Ti4GeC2P in P-6m2, neutral C vacancy, 32-atom cell; r²SCAN; DOS within ~0.4 eV of E_F: 0.446 states/eV per atom
CaPd₄Sn₂ in I4/mcm, no. 140; PET-OMat-S (machine-learned potential); formation energy: -0.66 eV per atom
MgCd₂Hg₂Te₅ in R3m, no. 160, (112̄0) facet, t_film = 4.6 Å; r²SCAN+D4; calculated energy gap: 2.13 eV
Cs2BrClF12 in R-3; HSE; energy relative to the composition-weighted average of CsClF₆ and CsBrF₆ in their R3̄ forms: 0.229 meV per atom
Ta₂Pt₂SiGe in Pmn2₁, no. 31; optPBE-vdW; calculated energy gap: 0.00 eV
Hf₂IrPd in Cmcm, no. 63, (010) facet, t_film = 9.6 Å; N12 (remark: doubtful: it includes the strain energy of another functional's geometry); surface energy σ: 2.08 J/m^2
NbMoGe₄ in C2/m, no. 12; HSE; DOS within ~0.2 eV of E_F: 0.251 states/eV per atom
IrAl₃ in P6₃/mmc, no. 194, In on the Al site (In_Al) (3-fold site), x_In = 4.17%; rev-vdW-DF2; DOS within ~0.4 eV of E_F: 0.226 states/eV per atom
Sc6S5 in C2/m, (110) surface, 10.3 Å film; r²SCAN+D3(BJ); surface energy σ: 1.48 J/m^2
Sc₂TiZn₆ in P6/mmm, no. 191, (101̄0) facet, t_film = 12.8 Å; GGA-PBEsol; magnetic moment per atom: 0.00 μB per atom
IrPd₂Te₆ in P3̄1m, no. 162, (101̄0) facet, t_film = 18.5 Å; DFT-LDA; workfunction: 5.02 eV
ordered K₀.₄Li₀.₆Br in C2/m, no. 12, (010) facet, t_film = 6.3 Å; GGA-PBEsol; electron affinity: 1.90 eV